crystal & symmetry & method & enthalpy of formation [eV atom⁻¹] \\
\hline
Li$_{3}$YV$_{4}$O$_{12}$ & P1 & PBE+U & -2.60 \\